Computed values

TaMoC (space group C2/m) by DFT (r2SCAN) → atomic volume 13.1 Å³/atom
Ba5Ta2O10(111) surface (space group Cmc21) by DFT (r2SCAN) (remark: may be polar) → γ_surf 0.77 J/m2
SnO (space group Pmn21) by r2SCAN+rVV10 → ΔEf -1.33 eV atom⁻¹ [experimental value: SnO (romarchite, P4/nmm): formation enthalpy -285.8 kJ/mol, or -1.481 eV/atom]
Y3VO6 (space group Cmc21) by DFT (r2SCAN) → ΔEf -3.52 eV atom⁻¹
Y5Ir4Ge10(001) surface (space group P4/mbm) by DFT (r2SCAN) → γ_surf 1.49 J/m2
CuAlTeS (space group Cc) by strained cells' stresses (r2SCAN+rVV10) → input longitudinal modulus for the AMSET calculation 115 GPa
MnIn2F6 (space group Pnma) by r2SCAN+U → ΔEf -2.63 eV atom⁻¹
Y5BiP4 (space group I4/m), temperature: 300 by r2SCAN+rVV10 → four-phonon scattering fraction for heat-carrying modes at 300 K from the Boltzmann transport equation with r2SCAN 4.0 %, phonon MFP at 50% of cumulative κL at 300 K from the Boltzmann transport equation with r2SCAN 64.1 nm